Computed values

| Compound | Space group | System | Method | Remark | Result |
|---|---|---|---|---|---|
| W2Mn4GeSi | P4/mmm | - | RPA@r²SCAN | doubtful: it includes the strain energy of another functional's geometry | enthalpy of formation -0.1 eV/atom |
| C20H28Se4 | P-1 | - | DFT-LDA | - | calculated min. direct gap 0.926 eV |
| BaVAs2O8 | C2/m | at 5 GPa | r2SCAN meta-GGA | - | largest atomic spin magnetic moment 0.985 Bohr magnetons |
| KNbN2 | Fd-3m | - | DD-r²SCANH | - | calculated min. direct gap 2.782 eV |
| HfSn2GeO8 | Cmmm | - | MACE-MPA-0 (machine-learned potential) | - | enthalpy of formation -2.2 eV/atom |
| MgCd2Hg2S5 | R3m | - | DFT (PBEsol) | - | hole conductivity effective mass (directional harmonic mean) 0.180 mₑ |
| CCoTS | Fmm2 | - | DFT-LDA | - | largest atomic spin magnetic moment 1.690 Bohr magnetons |
| Ir3Ni4 | Imm2 | - | r2SCAN meta-GGA | - | D(E) averaged from about 0.2 eV below to about 0.2 eV above EF 1.162 states/eV per atom; degree of spin polarisation around EF -28.71 %; largest atomic spin magnetic moment 0.865 Bohr magnetons |
| Co4PtPd2Ni3 | P4mm | - | r2SCAN meta-GGA | - | magnetization M 1.1 μB per atom |
| MgCdCu2Te4 | I-4m2 | - | DFT (PBEsol) | - | calculated electronic band gap 0.0 eV |
| PtTi7 | Fm-3m | - | EAM (force field) | without LO-TO splitting | highest-frequency Γ mode without LO–TO splitting 302 1/cm |
| lithium hexafluoroplumbate(IV) | P-31m | - | DFT (PBEsol) | - | C33 100.6 GPa; C44 45.31 GPa; Poisson's ratio (Voigt–Reuss–Hill average) 0.262; polycrystalline longitudinal sound velocity 4.362 km s⁻¹; polycrystalline transverse sound velocity 2.479 km s⁻¹; elastic Debye temperature θD 364.8 K |
| FeCo3Pt3 | Cm | constrained to the FeCo3Ni3 lattice | r2SCAN meta-GGA | - | magnetization M 1.2 μB per atom |
| Zr2InN MAX phase | - | -0.8% (0001) biaxial strain | DFT (PBEsol) | - | calculated electronic band gap 0.0 eV |
| MnGeSe4 | C2/m | AFM stacking of FM (001) layers | rVV10 | - | V/N 22 Å³ per atom |
| ordered Sr0.5Ca0.5P2 | C2 | 2 GPa | r2SCAN meta-GGA | - | length of lattice vector a 6.637 Å; b 5.454 Å; unit-cell parameter c 7.424 Å; ρ_calc 3.240 g/cm^3; ⟨dNN⟩ 2.438 Å; d_min(Ca–first shell) 2.839 Å |